Task: estimate the PBE result for a neutral Al vacancy in Al1 Bi1 Fe2 O6 (R3) (pure-element reservoirs, 40-atom supercell).
Answer: formation energy 6.96 eV

Task: estimate the PBE result for Ag1 Cd1 In2 Mg12 (I4/mmm).
Answer: formation energy -0.08 eV per atom

Task: estimate the LDA result for a neutral Cu vacancy (8-fold site) in Ag2 Al1 Cu2 (I4mm) (supercell of 25 atoms).
Answer: density of states within about 0.4 eV of the Fermi level 0.271 states/eV per atom

Task: estimate the PBEsol result for a Co2 Fe1 Mn1(010) slab (Imm2) (film 6.0 angstroms in thickness).
Answer: work function 4.85 eV

Task: estimate the WC result for a substitutional W dopant in body-centered cubic Mo (12.5% W doping).
Answer: density of states within about 0.4 eV of the Fermi level 0.601 states/eV per atom

Q: What does PBE+D3(BJ) give for a S-on-I substitution in I1 Sb1 Se1 (Pnma) (sublattice concentration 1/8)?
A: The net spin moment of the cell is 0.988 μB and the largest spin moment on one atom is 0.149 μB.

Task: estimate the PBEsol result for the (100) surface of LaCu2Si2 (I4/mmm) (8.2 Å film).
Answer: work function 3.93 eV

Task: estimate the r2SCAN result for a NiAs-type CrTe(112̄0) slab (P6₃/mmc) (film 8.1 angstroms in thickness).
Answer: work function 4.34 eV

Task: estimate the LDA (VWN) result for an antifluorite Li₂S(110) slab (Fm3̄m) (film 10.1 angstroms in thickness) (remark: doubtful: it includes the strain energy of another functional's geometry).
Answer: surface energy 0.64 J/m²

Task: estimate the PBEsol result for a Co2 Si2 Zr1(100) slab (I4/mmm) (film 5.6 angstroms in thickness).
Answer: work function 4.56 eV

Task: estimate the revPBE+D3(BJ) result for akimotoite (MgSiO₃) (R3̄) (remark: doubtful: the cell isn't fully relaxed).
Answer: mean electron effective mass 0.40 electron masses

Q: What does PBE give for a neutral Cu-on-Pt antisite in L11 PtCu (copper-rich, 32 atoms/cell)?
A: The formation energy is -0.09 eV.

Task: estimate the PBEsol result for an Ag3 Sb1(100) slab (Pmmn) (film 4.8 angstroms in thickness).
Answer: density of states within about 0.2 eV of the Fermi level 0.206 states/eV per atom

Q: What does PBEsol give for a β-Zn₂V₂O₇(110) slab (C2/m) (film 5.0 angstroms in thickness)?
A: The electron affinity is 5.26 eV.

Task: estimate the PBEsol result for a neutral Sb vacancy (next to 4 In) in Ga1 In2 Sb3 (P3m1) (supercell of 24 atoms) (remark: doubtful).
Answer: density of states within about 0.4 eV of the Fermi level 0.182 states/eV per atom

Q: What does PBE+D3(BJ) give for a Br-on-Te substitution in Ga4 S2 Se1 Te1 (P3m1) (sublattice concentration 1/4)?
A: The lattice constant a is 3.769 Å, the lattice constant c is 15.76 Å, the mean distance from the doped site to its 3 nearest neighbours is 2.627 Å and the change in volume per atom is -0.409 %.

Q: What does HSE03 give for a C2 Si1 Ti1(112̄0) slab (R3m) (film 9.6 angstroms in thickness)?
A: The ionization potential is 4.54 eV.

Task: estimate the PBEsol result for As1 In2 Sb1 (P4̄m2).
Answer: energy of mixing from InSb and InAs in the F-43m structure 20.81 meV/atom

Task: estimate the PBEsol+SOC result for a (110) thin film of Au1 La1 (~10 Å thick).
Answer: density of states within about 0.2 eV of the Fermi level 0.921 states/eV per atom

Task: estimate the PBEsol result for a Zr-on-Hf substitution in Hf1 Pd1 Si1 (Pnma) (12.5% Zr doping).
Answer: lattice constant a 6.536 Å, lattice constant b 3.846 Å, lattice constant c 7.531 Å, mean distance from the doped site to its 15 nearest neighbours 3.028 Å and change in volume per atom 0.297 %

Q: What does PBE give for a neutral In vacancy in delafossite AgInO₂ (supercell of 28 atoms)?
A: The mean outward shift of the defect site's first shell of neighbours is 0.274 Å and the largest shift of a host atom is 0.275 Å.

Q: What does PBEsol give for a Cr-on-Mo substitution in a sheet of Mo1 O4 W1 (sublattice concentration 1/6) (remark: doubtful)?
A: The lattice constant a is 2.790 Å, the lattice constant b is 4.829 Å, the height between the outermost atoms is 2.447 Å, the mean distance from the doped site to its 6 nearest neighbours is 1.961 Å and the change in area per atom is -0.983 %.

Q: What does WC give for a P-on-As substitution in As2 Ni2 Sr1 (I4/mmm) (doped with 25% phosphorus, biaxially strained by +3% in the ordered crystal's own (001) plane)?
A: The density of states within about 0.4 eV of the Fermi level is 0.544 states/eV per atom.

Task: estimate the PBE result for a neutral Zn vacancy in Cu2 S4 Sn1 Zn1 (I4̄) (supercell of 32 atoms).
Answer: mean outward shift of the defect site's first shell of neighbours -0.047 Å and largest shift of a host atom 0.096 Å